r2SCAN meta-GGA run on amorphous InGaZnO4 (cooled at 3 K/ps), O atom (bonded to 1 In, 1 Ga and 2 Zn; 2.93 Å from the defect) at interstitial H (charge +1; as a hydroxyl; nearest metals Zn at 2.4 Å, Zn at 2.5 Å, In at 2.6 Å, In at 2.8 Å and Ga at 3.3 Å) (remark: not checked against measurements; a learned potential made the glass; without the cell's charged background, about 0.2 eV higher per unit of positive charge; with the core hole its sign may differ) finished: initial-state ΔBE(O 1s) vs. the O mean in the defect-free film = 0.24 eV, O 1s binding energy shift without final-state effects, relative to the same atom in the absence of the defect = -0.11 eV